First-principles data

PET-OMat-S (machine-learned potential) gives AgBaGe2Si (space group I4mm) a volume of 22.9 Å³ per atom.
DFT (r2SCAN) predicts that Cd2PbRb2S4 (space group C2/m) has a volume of 28.7 Å³ per atom.